DFT results

formula & symmetry & method & remark & result \\
\hline
ScAs(100) (Fm3̄m) on a PdSe(001) (P4₂/mbc) substrate & - & r2SCAN+rVV10 & this method failed a lab check: work of separation & ideal work of separation (W_sep) 1.27 J m-2 \\
HfSiO₄(100) (I4₁/amd) on a NbO₂(100) (I4₁/a) substrate & - & r2SCAN+rVV10 & - & ideal work of separation (W_sep) 1.16 J m-2; shortest film–substrate distance 2.08 angstrom; interface dipole potential step ΔV 0.559 eV \\
CaIr₂P₂(101̄0) (P3₂21) on a BeSiN₂(010) (Pna2₁) substrate & - & r2SCAN+rVV10 & - & ideal work of separation (W_sep) 1.76 J m-2; shortest film–substrate distance 2.10 angstrom; interface dipole potential step ΔV -2.05 eV \\
film of NiBr₂(0001) (R3̄m) on BeO₂H₂(001) (P2₁2₁2₁) & - & r2SCAN+rVV10 with HSE06 band edges & - & valence band discontinuity ΔEv (positive if higher in the film) 1.49 eV; conduction band discontinuity ΔEc (positive if higher in the film) -2.83 eV \\
R-3m NaTmS2(10-14) on P-4m2 AlInP2(100) [zincblende (110)] & - & r2SCAN+rVV10 with HSE06 band edges & 4f levels left out & valence band discontinuity ΔEv (positive if higher in the film) -1.34 eV; conduction band discontinuity ΔEc (positive if higher in the film) -0.361 eV \\
CdTe(111)B (F4̄3m) on a BaSiO₃(001) (P2₁2₁2₁) substrate & - & r2SCAN+rVV10 & - & ideal work of separation (W_sep) 0.568 J m-2; shortest film–substrate distance 2.13 angstrom; interface dipole potential step ΔV 1.37 eV \\
Fe2MnSi & Fm-3m & r2SCAN & - & modulus of rigidity (G) 138 GPa; elastic modulus 344 GPa \\
I4/mcm CuAl2(211) on I41/amd Mo2N(101) & - & r2SCAN+rVV10 & - & shortest film–substrate distance 2.56 angstrom; contact potential difference 0.571 eV \\
Al(111) (Fm3̄m) on a RbLaO₂(0001) (R3̄m) substrate & - & r2SCAN+rVV10 & - & shortest film–substrate distance 3.83 angstrom; interface dipole potential step ΔV 2.35 eV \\
La₂TiO₅(100) (Pnma) on a Si(100) (Fd3̄m) substrate, lattice match 2 & - & r2SCAN+rVV10 & - & shortest film–substrate distance 1.67 angstrom; interface dipole potential step ΔV -2.49 eV \\
Co₆AlSi & P4/mmm & r2SCAN & - & net spin moment 1.13 μ_B/atom \\
Ge/Si0.5Ge0.375Sn0.125 on Si0.1875Ge0.8125(001) & - & HSE06 + spin-orbit coupling & - & conduction band discontinuity ΔEc (positive if higher in the second layer) -0.125 eV; valence band discontinuity ΔEv (positive if higher in the first layer) 0.251 eV; calculated energy gap of the first layer 0.710 eV; calculated energy gap of the second layer 0.835 eV \\
Cs(110) (Im3̄m) on a Ga₂AsP(112) (P4̄m2) [zincblende (110)] substrate & - & r2SCAN+rVV10 & - & shortest film–substrate distance 3.42 angstrom; interface dipole potential step ΔV -2.32 eV \\
film of CdCN₂(011̄2) (R3̄m) on ZnGa₂S₄(100) (I4̄) & - & r2SCAN+rVV10 with HSE06 band edges & - & valence band discontinuity ΔEv (positive if higher in the film) 2.36 eV; conduction band discontinuity ΔEc (positive if higher in the film) 2.38 eV \\
ZrNbAl₆ & P4/mmm & r2SCAN & - & modulus of rigidity (G) 105 GPa; elastic modulus 245 GPa \\
monolayer ZrSe3 on Ni(100) & - & r2SCAN+rVV10 & the sheet didn't stay whole & Wad (unrelaxed) 2.32 J m-2; vertical distance between the monolayer and the surface 1.97 angstrom; contact work function 5.03 eV; vacuum level change (sheet-covered minus bare surface) -0.143 eV \\
YPd₃(110) (Pm3̄m) on a Fe(110) (Im3̄m) substrate & - & r2SCAN+rVV10 & - & ideal work of separation (W_sep) 4.14 J m-2; shortest film–substrate distance 2.51 angstrom; contact potential difference -0.572 eV \\
Ibam Ba2ZnAs2(110) on C2/m As2Te3(001) & - & r2SCAN+rVV10 with HSE06 band edges & - & valence band discontinuity ΔEv (positive if higher in the film) 0.381 eV; conduction band discontinuity ΔEc (positive if higher in the film) 0.832 eV \\
ZrTe(101̄0) (P6̄m2) on a TaN(100) (Fm3̄m) substrate & - & r2SCAN+rVV10 & - & ideal work of separation (W_sep) 0.885 J m-2; shortest film–substrate distance 2.96 angstrom; contact potential difference 1.57 eV \\
film of RuP₂(010) (Pnnm) on MoSe₂(0001) (P6₃/mmc) & - & r2SCAN+rVV10 with HSE06 band edges & - & valence band discontinuity ΔEv (positive if higher in the film) -0.649 eV; conduction band discontinuity ΔEc (positive if higher in the film) -1.00 eV \\
film of AgInTe₂(001) (I4̄2d) on Y₂SiO₅(101̄) (C2/c) & - & r2SCAN+rVV10 with HSE06 band edges & - & valence band discontinuity ΔEv (positive if higher in the film) 2.75 eV; conduction band discontinuity ΔEc (positive if higher in the film) -3.01 eV \\
fergusonite LuNbO₄ & C2/c & an optimally tuned hybrid (PBE-based) & - & tuned short-range Hartree–Fock exchange fraction 24.1 %; spread of the WF selected for tuning 1.09 Å² \\
Ge₁₋ₓSnₓ (x = 0.125)/Si₁₋ₓGeₓ (x = 0.96875) heterojunction, strained to Ge₀.₉Sn₀.₁ (001) & - & HSE06 + spin-orbit coupling & - & conduction band discontinuity ΔEc (positive if higher in the second layer) 0.183 eV; valence band discontinuity ΔEv (positive if higher in the first layer) 0.0848 eV; calculated energy gap of the first layer 0.280 eV; calculated energy gap of the second layer 0.548 eV \\
Pnma SrZnO2(001) on Pnnm FeAs2(010) & - & r2SCAN+rVV10 with HSE06 band edges & - & valence band discontinuity ΔEv (positive if higher in the film) -1.97 eV; conduction band discontinuity ΔEc (positive if higher in the film) 0.562 eV \\